Calculated properties

According to r2SCAN, ZrBiSe [C2/m] has a volume of 25.1 A^3/atom.
According to r2SCAN, C1 Ge3 Si2 [Imm2, orthorhombic] (at 5 GPa) (remark: without LO-TO splitting) has a highest Γ-point phonon frequency of 683 cm⁻¹.
At the HSEsol level, MgCdPt2In2 [P-4m2] (-1% biaxial strain in the (001) plane) shows a volume of 20.8 A^3/atom.
At the r2SCAN+SOC level, Si1 Sn1 Zn5 [P4/mmm, tetragonal] shows a volume of 17.4 A^3/atom.